DFT results

Calculations on trigonal W<sub>2</sub>HfS<sub>8</sub> (P-3m1) with r²SCAN+D3(BJ) yield an E<sub>form</sub> of -0.67 eV per atom.

With rev-vdW-DF2, we obtain for monoclinic Mo<sub>3</sub>SSe<sub>5</sub> (Cm) an E<sub>form</sub> of -0.74 eV per atom.

Calculations on rhombohedral ordered Mg<sub>0.8</sub>Hg<sub>0.2</sub>Te (R-3m) with DFT-PBEsol yield an E<sub>form</sub> of -0.64 eV per atom.

With DFT (r2SCAN), we obtain for monoclinic NiPtBa<sub>4</sub> (C2/m) an E<sub>form</sub> of -0.31 eV per atom.

With hybrid DFT (HSE06), we obtain for Co4InNi (P-6m2) (remark: doubtful) an E<sub>form</sub> of 0.03 eV per atom.

With hybrid DFT (HSE06), we obtain for tetragonal AgRb<sub>5</sub>O<sub>2</sub>Se (P4/mmm) an E<sub>form</sub> of -0.99 eV per atom.

With DFT-PBEsol, we obtain for BaLi2O2 (I41/amd) an E<sub>form</sub> of -1.99 eV per atom.

Calculations on tetragonal In<sub>3</sub>ZnSr (I4mm) with hybrid DFT (HSE06) yield an E<sub>form</sub> of -0.37 eV per atom.

Calculations on La2Cu2Cd (Immm) with DFT (r2SCAN) (remark: doubtful: it includes the strain energy of another functional's geometry) yield an E<sub>form</sub> of -0.23 eV per atom.

Calculations on MgZnSn (P63/mmc) with r²SCAN+SOC yield an E<sub>form</sub> of 0.00 eV per atom.

With PET-OMat-S+D3(BJ) (machine-learned potential), we obtain for rhombohedral PtTi<sub>3</sub>S<sub>8</sub> (R-3m) an E<sub>form</sub> of -1.12 eV per atom.

With DFT-PBEsol, we obtain for orthorhombic AgInSrSSe<sub>2</sub> (Cmcm) an E<sub>form</sub> of -0.89 eV per atom.

With r²SCAN+D3(BJ), we obtain for trigonal Pt<sub>2</sub>TiSe<sub>3</sub>Te<sub>3</sub> (P31m) an E<sub>form</sub> of -0.57 eV per atom.

With DFT (r2SCAN), we obtain for rhombohedral Ni<sub>3</sub>Co<sub>6</sub>MoTi<sub>2</sub> (R3m) an E<sub>form</sub> of -0.13 eV per atom.

With DFT (LDA), we obtain for monoclinic Ag<sub>2</sub>Rb<sub>5</sub>KBr<sub>4</sub> (C2/m) (remark: doubtful: it includes the strain energy of another functional's geometry) an E<sub>form</sub> of -1.16 eV per atom.

Calculations on monoclinic LaLi<sub>2</sub>SbTe<sub>3</sub>S (Pm) with AM05 (remark: doubtful: it includes the strain energy of another functional's geometry) yield an E<sub>form</sub> of -1.00 eV per atom.

With hybrid DFT (HSE06), we obtain for trigonal Al<sub>6</sub>In<sub>2</sub>P<sub>5</sub>As<sub>3</sub> (P3m1) (remark: doubtful: it includes the strain energy of another functional's geometry) an E<sub>form</sub> of -0.57 eV per atom.

With hybrid DFT (HSE06), we obtain for cubic Bi<sub>2</sub>Ag<sub>6</sub>SC<sub>4</sub>O<sub>16</sub> (Fd-3) (remark: doubtful: it includes the strain energy of another functional's geometry) an E<sub>form</sub> of -0.84 eV per atom.

Calculations on trigonal ReMo<sub>2</sub>S<sub>4</sub>Se<sub>2</sub> (P3m1) with DFT-PBEsol (remark: doubtful: it includes the strain energy of another functional's geometry) yield an E<sub>form</sub> of -0.67 eV per atom.

With PET-OMat-S (machine-learned potential), we obtain for hexagonal WCoP<sub>2</sub> (P6<sub>3</sub>/mmc) an E<sub>form</sub> of -0.51 eV per atom.

With r²SCAN+D3(BJ), we obtain for trigonal Sn<sub>2</sub>TeSe<sub>6</sub> (P-31m) an E<sub>form</sub> of -0.29 eV per atom.

With rMS-RPBEl, we obtain for orthorhombic Ni<sub>2</sub>Ir<sub>3</sub>GeSi<sub>4</sub> (Amm2) (remark: doubtful: it includes the strain energy of another functional's geometry) an E<sub>form</sub> of -0.28 eV per atom.

Calculations on tetragonal Pd<sub>2</sub>Si<sub>3</sub> (P-4c2) with PET-OMat-S (machine-learned potential) yield an E<sub>form</sub> of -0.19 eV per atom.

With GAM, we obtain for Zr4PtIn2Ga (I4mm) (remark: doubtful: it includes the strain energy of another functional's geometry) an E<sub>form</sub> of -0.46 eV per atom.